Computed values

[r2SCAN meta-GGA] NaIrO3 in R-3: net magnetic moment μ = 0.00 μB per atom
[DFT (PBEsol)] Ta3VAsP3 in Pmm2, (112) surface: E_surf = 2.39 J m-2
[r2SCAN+rVV10] Tl2HfO3 in Pnma, (102) surface: E_surf = 0.43 J m-2
[r2SCAN+rVV10] Pr13In4As10 in Immm (remark: 4f moments left out): net magnetic moment μ = 0.00 μB per atom
[r2SCAN meta-GGA] Co2 Dy2 Sn1 in Immm (remark: 4f moments left out): max. atomic moment = 1.36 μ_B, magnetization = 0.18 T, absolute value of the spin polarization at E_F = 46 %, energy change from FM to the most stable non-FM ordering = 21 meV per magnetic atom
[r2SCAN+rVV10, with faces that a learned potential relaxed and DFT didn't] Al1 Hf1 K1 N4 Si1 in P2_1/m: nanoparticle formation energy ΔE_f at a size of 5 nm, using slab models relaxed only with a machine-learned interatomic potential = -1.256 eV/atom
[r2SCAN meta-GGA] Al7 Fe9 Nb8 in R-3m: calculated density = 6.86 g/cm^3, energy of cohesion = 5.21 eV/atom, density of states at the Fermi energy = 0.73 per eV per atom
[r2SCAN meta-GGA] Au1 Hg3 Pd4 in P4/mmm, (312) surface plane: E_surf = 1.10 J m-2